AlNbO4 in I41md was studied in SevenNet-0 (machine-learned potential), where its G_Hill equals 96.46 GPa, its E_Hill equals 250.4 GPa, its single-crystal elastic constant C11 equals 363.5 GPa, its single-crystal elastic constant C12 equals 70.93 GPa, its single-crystal elastic constant C13 equals 152.2 GPa and its single-crystal elastic constant C33 equals 407.7 GPa.

Ag2Si4BiAs5 in P1 was studied in DFT (PBEsol), where its E_form equals 0.10 eV/atom.

Within DFT-LDA, BaSrCu2Ge6 in Amm2 is found to have a mean density of states in a window of roughly ±0.4 eV centred on E_F of 0.238 states/eV per atom.

Substitutional mercury on the gallium site in Cu2Ga2S3Te in C2 (1 in 8) was studied in r²SCAN+rVV10 (remark: doubtful: it includes the strain energy of another functional's geometry), where its substitution energy E_sub equals 1.63 eV.

Within HSE06 hybrid DFT, a (110)-oriented slab of AgCu3 (about 8 Å thick ({100} on the underlying cubic axes), with Rh for the outermost Ag) is found to have a computed electronic band gap of 0.00 eV.

An ultrathin sheet of InBi2Se4 in R-3m (2 layers) was studied in LDA+SOC, where its electron work function equals 5.00 eV.

Substitutional hafnium on the calcium site in Ca2Pd4Ge3Si in C222 (1 in 6) was studied in HISS, where its mean density of states in a window of roughly ±0.4 eV centred on E_F equals 0.340 states/eV per atom.

Within DFT (PBEsol), substitutional hafnium on the niobium site in NbS in P-3m1 (1 in 18) is found to have a substitution energy E_sub of -0.89 eV.

Within r2SCAN meta-GGA, Pd3Au2AgSn6(100) in C2/m (6.6 Å film) is found to have a ⟨d_NN⟩ of 2.707 angstrom, a height difference between the highest and lowest nuclei in the film of 5.621 angstrom and a minimum distance between any two atoms of 2.615 angstrom.

Within DFT (PBEsol), Sr2ZnO3(001) in C2/c (5.9 Å film) is found to have an IP of 4.47 eV.

Within r2SCAN meta-GGA, substitutional hafnium on the titanium site (next to 4 Ir, 4 Rh and 4 Ti) in Ti3IrRh2 in P4/mmm (1 in 12) is found to have a substitution energy E_sub of 0.02 eV.

Within DFT (PBEsol), a neutral oxygen vacancy (next to 1 Sc) in La3ScO6 in R-3 (40-atom cell) is found to have a computed largest eigenvalue gap in the neighborhood of the Fermi level of 3.043 eV and a computed E_LUMO − E_HOMO of 0.745 eV.